Crystal, Space group, Method, Remark, Result
CoSn2O2F3, No. 14, r²SCAN+U+rVV10, -, density ρ 5.52 g/cm³
Cu2MgIn2S5, No. 8, "HSE06, with r²SCAN's spin-orbit correction", -, theoretical bandgap of the PV cell absorber 1.25 eV
MgVO2, No. 14, HSE06, -, theoretical bandgap energy 2.7 eV
CaPrCdSbO6, No. 7, r²SCAN, 4f moments left out, magnetization M 0.0 μ_B/atom
Hf4Ni5Sn4, P-43m, r²SCAN, the magnetic order is undecided, maximum local magnetic moment 0.13 μB; saturation magnetization 0.01 T; modulus of the electron spin polarization P(E_F) 46 %; energetic preference for ferromagnetism over the lowest-lying alternative ordering 2 meV per magnetic atom
hexagonal FeSe, No. 194, r²SCAN+rVV10, -, magnetization M 0.0 μ_B/atom
CuGaO3, No. 11, r²SCAN, -, density ρ 5.28 g/cm³; ΔE vs. competing phases 121 meV per atom; cohesive energy 4.29 eV/atom
NaFeSe2, No. 146, r²SCAN+rVV10, -, maximum local magnetic moment 3.51 μB; saturation magnetization 0.00 T; energetic preference for ferromagnetism over the lowest-lying alternative ordering -372 meV per magnetic atom
PrZrCl7, P21/c, r²SCAN+rVV10, -, density ρ 2.96 g/cm³; ΔE vs. competing phases 37 meV per atom
SrMnN2, No. 2, r²SCAN, -, enthalpy of formation -0.7 eV/atom
HfSnMoTe6, P1, r²SCAN+rVV10, -, density ρ 7.28 g/cm³; ΔE vs. competing phases 56 meV per atom; cohesive energy 3.90 eV/atom; DOS at the Fermi level 0.21 per eV per atom
Co7Ge, No. 64, r²SCAN, -, enthalpy of formation 0.0 eV/atom